SevenNet-l3i5 (machine-learned potential) predicts that GaRhRuZr in No. 216 (+1.12% [110]/[001] shear strain) has an E(ε) − E(0) of 0.314 meV/atom and a τ of 0.565 GPa.
GFN1-xTB (tight binding) predicts that tungstenite (WS2) in No. 194 (+2.4% [0001]/[11-20] shear strain) (remark: doubtful: it relaxed to a cell whose proportions differ from the given one's by over 8%) has an E(ε) − E(0) of 0.373 meV/atom and a τ of 0.288 GPa.
DFT-r2SCAN gives CN in No. 58 (-0.5% [010] uniaxial strain) an E(ε) − E(0) of 0.233 meV/atom and a uniaxial stress (+ tensile, − compressive) of -2.447 GPa.
OFR2 gives AlGa2Sb3 in No. 119 (+2.4% [100] uniaxial strain) an E(ε) − E(0) of 4.920 meV/atom and a uniaxial stress (+ tensile, − compressive) of 1.948 GPa.
LAK predicts that ordered Si0.5Sn0.25Ge0.25 in No. 9 (-1% [001] uniaxial strain) has an E(ε) − E(0) of 1.051 meV/atom and a uniaxial stress (+ tensile, − compressive) of -1.346 GPa.
rVV10 gives BeSe in No. 129 (+1% [100] uniaxial strain) an E(ε) − E(0) of 0.658 meV/atom and a uniaxial stress (+ tensile, − compressive) of 1.131 GPa.
DFT-PBEsol gives BiSbIn2O6 in No. 31 (-1% [001] uniaxial strain) an E(ε) − E(0) of 0.564 meV/atom and a uniaxial stress (+ tensile, − compressive) of -1.332 GPa.
DFT-r2SCAN gives alpha-B in No. 166 (-2.4% isotropic strain within the (0001) plane) an E(ε) − E(0) of 15.82 meV/atom and a mean biaxial stress (tension positive) of -15.44 GPa.
DFT-r2SCAN gives LiAuH2 in R-3m (+3% uniaxial strain along [0001], other dimensions held) an E(ε) − E(0) of 2.466 meV/atom and a uniaxial stress (+ tensile, − compressive) of 2.773 GPa.
WC predicts that WN2 in No. 187 (-1.2% isotropic strain within the (10-10) plane) has an E(ε) − E(0) of 7.807 meV/atom and a mean biaxial stress (tension positive) of -11.01 GPa.
DFT-PBEsol gives Si2CGe in No. 122 (-1.5% isotropic strain within the (001) plane) an E(ε) − E(0) of 5.119 meV/atom and a mean biaxial stress (tension positive) of -3.700 GPa.
MEAM (force field) gives MnCo4Fe in No. 191 (+1.2% [0001] uniaxial strain) an E(ε) − E(0) of 1.360 meV/atom and a uniaxial stress (+ tensile, − compressive) of 3.147 GPa.